First-principles data

cubic RuRhAl2 [#225] | PET-MAD-S 1.6 (machine-learned potential) | bulk modulus 195 GPa